{"compound": "C3Ga4", "space_group": "R-3m", "method": "r2SCAN0", "theoretical smallest direct gap [eV]": 3.158}
{"compound": "Mn2FeB2", "space_group": "Cmmm", "method": "MGGAC", "magnetic moment [μB/atom]": 1.4}
{"compound": "AlN2Sc", "space_group": "R-3m", "method": "optB88-vdW", "volume [Å³/atom]": 10}
{"compound": "CdMg3Se4", "space_group": "Cmmm", "method": "TPSSh", "theoretical smallest direct gap [eV]": 1.714}
{"compound": "NbMoSSe3", "space_group": "P3m1", "method": "rev-vdW-DF2", "theoretical band gap [eV]": 0.0}
{"compound": "magnesium oxide", "space_group": "P4_2/mnm", "method": "PBEsol0", "theoretical smallest direct gap [eV]": 5.755, "observed": "MgO (Fm-3m): band gap = 7.6 eV"}
{"compound": "Co2NiSi3", "space_group": "P4/mmm", "method": "DFT-PBEsol", "density [g/cm³]": 6.840, "mean distance to the nearest neighbour [Å]": 2.387, "lattice constant a [Å]": 2.783, "lattice constant c [Å]": 8.176, "mean distance from the Ni site to its 14 nearest neighbours [Å]": 2.568}
{"compound": "B2 RuSc", "method": "PET-OMAD-S (machine-learned potential)", "elastic Debye temperature [K]": 336.4}
{"compound": "BeBiNa", "space_group": "P6_3/mmc", "method": "DD-r2SCANH", "theoretical band gap [eV]": 1.4}
{"compound": "Al2AuNi3Ti2", "space_group": "P-4m2", "method": "DFT (r2SCAN)", "volume [Å³/atom]": 14}
{"compound": "GeSi3", "space_group": "P2/m", "system": "-1.5% biaxial strain in the (010) plane, other dimensions held", "method": "GFN1-xTB (tight binding)", "remark": "doubtful: the gap is so narrow that the bands may be crossed or inverted", "theoretical band gap [eV]": 0.1}
{"compound": "OSZn2", "space_group": "P-4m2", "method": "DFT-PBEsol", "remark": "doubtful", "mean lattice thermal conductivity at 300 K [W/(m K)]": 17.24}
{"compound": "Sc3In2YN6", "space_group": "P-3m1", "method": "r2SCAN+rVV10", "electron effective mass [m_e]": 0.52}
{"compound": "CuNbPt", "space_group": "P-6m2", "method": "hybrid DFT (HSE06)", "elastic Debye temperature [K]": 324.8}
{"compound": "CaCl2-type ruthenium dioxide", "method": "DFT (r2SCAN)", "formation energy [eV/atom]": -1.2, "observed": "RuO2 (P42/mnm): formation enthalpy = -72.8 kcal/mol (298 K)"}
{"compound": "Ga2Rh", "space_group": "I4/mcm", "method": "hybrid DFT (HSE06)", "remark": "doubtful", "bulk modulus [GPa]": 136}
{"compound": "HfMoTaW", "space_group": "Cmm2", "method": "AM05", "volume [Å³/atom]": 17}
{"compound": "AuPd2Sc3", "space_group": "P4/mmm", "method": "DFT-PBEsol", "lowest optical phonon at the zone centre (negative if imaginary) [cm⁻¹]": 60.12, "resistivity from phonons at 300 K (in the basal plane) [μΩ cm]": 19.43, "resistivity from phonons at 300 K (along c) [μΩ cm]": 27.36, "electron-phonon coupling constant λ": 0.581, "electrons' mean free path at 300 K [nm]": 4.379}
{"compound": "C3Sn2Ti", "space_group": "P6_3mc", "method": "DFT-PBEsol", "lowest optical phonon at the zone centre (negative if imaginary) [cm⁻¹]": 43.24, "mean electronic relative permittivity": 11.70, "mean lattice thermal conductivity at 300 K [W/(m K)]": 71.16, "lattice thermal conductivity across the c axis at 300 K [W/(m K)]": 89.05, "lattice thermal conductivity along the c axis at 300 K [W/(m K)]": 35.36, "mean lattice thermal conductivity at 300 K with a single isotope of each element [W/(m K)]": 92.98}
{"compound": "BaGaInPd", "space_group": "R3m", "method": "DFT (r2SCAN)", "resistivity at 300 K [μΩ cm]": 64}
{"compound": "F6RaRb", "space_group": "Pm-3", "system": "+1% uniaxial strain along [001]", "method": "r2SCAN+SOC", "theoretical band gap [eV]": 0.0}
{"compound": "IrNaS2", "space_group": "R-3m", "method": "PET-OMAD-S (machine-learned potential)", "volume [Å³/atom]": 17}
{"compound": "AuCu2Pd5", "space_group": "I4/mmm", "method": "r2SCAN+SOC", "volume [Å³/atom]": 14}
{"compound": "BiCuS2", "space_group": "Pnma", "system": "at 3 GPa", "method": "HISS", "theoretical smallest direct gap [eV]": 1.835, "observed": "BiCuS2 (Pnma) at ambient pressure: band gap = 1.65 eV (approximate value)"}
{"compound": "In2SSeTe", "space_group": "P2_1/m", "system": "on the lattice of Sb2SSeTe", "method": "HSE06+D3(BJ)", "theoretical band gap [eV]": 0.9}
{"compound": "BrClLuS2Sc", "space_group": "Pmm2", "method": "SevenNet-l3i5+D3(BJ) (machine-learned potential)", "bulk modulus [GPa]": 30}
{"compound": "BaRhAg2", "space_group": "R3m", "method": "PET-MAD-S 1.6 (machine-learned potential)", "remark": "without LO-TO splitting", "highest zone-center phonon [cm-1]": 186}
{"compound": "MgPb3Se3Te", "space_group": "R3m", "method": "DFT-PBEsol", "lowest optical phonon at the zone centre (negative if imaginary) [cm⁻¹]": 31.81, "mean electronic relative permittivity": 12.16, "long-wavelength refractive index (mean over directions)": 3.488}
{"compound": "Be4TiZr", "space_group": "Immm", "system": "+0.5% biaxial strain in the (001) plane", "method": "hybrid DFT (HSE06)", "volume [Å³/atom]": 12}
{"compound": "AuSnSrZn2", "space_group": "I4mm", "method": "SG4", "volume [Å³/atom]": 22}
{"compound": "Ba2O6YZr", "space_group": "C2/m", "system": "-1.2% biaxial strain in the (001) plane", "method": "GAM", "theoretical band gap [eV]": 0.0}
{"compound": "AuCFeMn", "space_group": "P2/m", "method": "DFT-PBEsol", "formation energy [eV/atom]": 0.0}